Calculated properties

Cd3Zn2Se2Te3 [R3m], ε_biax = -0.75% in the (0001) plane; r²SCAN+D3(BJ); volume per atom 29.1 Å³/atom
PtCu [Pm-3m]; AM05+SOC; DOS within ~0.2 eV of E_F 1.154 states/eV per atom; mean Fermi speed 2.834 10⁵ m/s
ScAgSe2 [P-421m]; PBEsol; Debye temperature from elastic wave velocities 272.1 K
Cs5F4Br [C2/m]; PBEsol; volume per atom 31.1 Å³/atom
V3CuN [Pm-3m], lattice fixed to that of Co3CuN; HSE06; DOS within ~0.2 eV of E_F 0.555 states/eV per atom
Ti2TaVC4 [P2/m]; PET-OMat-S (machine-learned potential); formation energy -0.74 eV atom⁻¹
LaScNi2Ga2 [P-3m1], on the lattice of LaScNi2Sn2; r2SCAN (remark: doubtful: a control may not isolate what it is meant to, or may not be quite as described); DOS within ~0.2 eV of E_F 0.627 states/eV per atom; Drude plasma energy ħω_p averaged over directions 2.799 eV; ω_p (basal plane) 2.703 eV; c-axis Drude plasma frequency 2.981 eV; directionally averaged resistivity–mean free path product 24.95 10⁻¹⁶ Ω m²; bulk resistivity × MFP, basal plane 28.57 10⁻¹⁶ Ω m²
MgVI4 [R-3m]; r²SCAN+D3(BJ); largest atomic spin magnetic moment 2.823 μ_B
KRbF4 [Cmmm]; PET-MAD-S 1.6 (machine-learned potential) (remark: doubtful: the cell and its end members may not have kept one structure); energy relative to the composition-weighted average of RbF2 and KF2 in their I4/mmm forms 9.569 meV/atom
CuRh2 [I4/mmm]; PBEsol; DOS within ~0.2 eV of E_F 1.395 states/eV per atom; mean Fermi speed 3.250 10⁵ m/s; Drude plasma energy ħω_p averaged over directions 6.233 eV; ω_p (basal plane) 6.213 eV; c-axis Drude plasma frequency 6.271 eV; directionally averaged resistivity–mean free path product 5.188 10⁻¹⁶ Ω m²
SrAlF6 [Fm-3m], ε_biax = +3.6% in the (001) plane; LDA; calculated bandgap 0.00 eV
Sr2ZnSe2F2 [P-4m2]; PBEsol; volume per atom 20.2 Å³/atom